Formula & Space group & Case & Theory & Result \\
\hline
Rb2PdH6 & Fm-3m & neutral Rb interstitial, 36-atom cell & vdW-DF-cx & calculated maximum bandgap in the neighbourhood of the Fermi energy 3.264 eV; calculated HOMO-LUMO gap 0.000 eV \\
C15 TaV$_2$ & Fd$\bar{3}$m, No. 227 & Zn on the vanadium site (Zn$_{V}$), 1 in 16 & PET-OMAD-S (machine-learned potential) & substitution energy 0.32 eV \\